Computed values

DFT (PBEsol) gives Sn<sub>2</sub>Ag<sub>3</sub>Ni<sub>3</sub> (Pmm2) an average DOS within approximately ±0.2 eV of the Fermi level of 0.589 states/eV per atom.

DFT (PBE) predicts that SnMg<sub>2</sub>Cd (F-43m) (remark: doubtful) has an average DOS within approximately ±0.2 eV of the Fermi level of 0.421 states/eV per atom.